Computed values

compound  symmetry  case  theory  remark  total spin population on the O atoms [electrons]  total spin population on the Si atoms [electrons]
α-quartz SiO2  P3221  vacancy of Si, charge -1, spin 1/2, about C1 symmetry  r²SCAN on HSE06 geometries  this charge is never the stable one  1.00  0.00